DFT results

Calculations on La5GaSe4 (I4/m) with r2SCAN+rVV10 yield a 16 component of the elastic stiffness tensor in Voigt notation of 24.9 GPa.

Calculations on Sc6Pd5Sb (Cmmm) with r²SCAN yield a density of states at the Fermi level of 0.45 per eV per atom.

Calculations on RaInP (Pnma) with r2SCAN+rVV10 yield a C_abs/V of a small sphere in water (400–700 nm) of 11 μm²/μm³ and a C_abs/V of a small sphere in water (700–1350 nm) of 3.9 μm²/μm³.

Calculations on Sr3Ag2Zn9 (Immm) with r²SCAN yield a Sr-4d N(E_F) per eV per Sr atom of 0.66, an Ag-4d N(E_F) per eV per Ag atom of 0.037 and a Zn-3d N(E_F) per eV per Zn atom of 0.006.

With r²SCAN, we obtain for La2Ir4AuSn3 (P-4m2) a principal component of the electric field gradient at the lanthanum site of 5.00 ×10²¹ V/m², a (V_xx − V_yy)/V_zz at the La site of 0.36, a magnitude of C_Q(La) of 24.9 MHz and a highest nuclear quadrupole resonance frequency of lanthanum of 5.26 MHz.

Calculations on HfZr2TiN4 (P2/m) with r²SCAN yield an avg. Bader vol. (Hf) of 10.6 Å^3, an avg. Bader vol. (Zr) of 11.4 Å^3, an avg. Bader vol. (Ti) of 8.5 Å^3 and an avg. Bader vol. (N) of 12.2 Å^3.

Calculations on Ca2Au2Sn (C2/c) with r²SCAN yield a C_abs/V of a small sphere in water (400–700 nm) of 27 μm²/μm³ and a C_abs/V of a small sphere in water (700–1350 nm) of 5.2 μm²/μm³.

With r²SCAN, we obtain for V3Rh2Ir3 (Immm) a mean Bader effective charge Q_B of V of 1.25 e, a mean Bader effective charge Q_B of Rh of -0.40 e and a mean Bader effective charge Q_B of Ir of -0.99 e.

With r2SCAN+rVV10, we obtain for Y6MoSb2 (P-62m) a 11 component of the elastic stiffness tensor in Voigt notation of 117 GPa, a 12 component of the elastic stiffness tensor in Voigt notation of 44.4 GPa, a 13 component of the elastic stiffness tensor in Voigt notation of 40.7 GPa, a 33 component of the elastic stiffness tensor in Voigt notation of 82.3 GPa and a 44 component of the elastic stiffness tensor in Voigt notation of 49.3 GPa.

Calculations on lithium hexafluoroarsenate (R-3) with r²SCAN yield a mean Bader effective charge Q_B of Li of 0.93 e, a mean Bader effective charge Q_B of As of 3.29 e and a mean Bader effective charge Q_B of F of -0.70 e.

With r²SCAN, we obtain for SrScH5 (C2/c) a calculated E_gap of 1.87 eV.

Calculations on TiVTe4 (C2/m) with r2SCAN+rVV10 yield a ρλ product along the least favorable axis of 91.8 ×10⁻¹⁶ Ω m².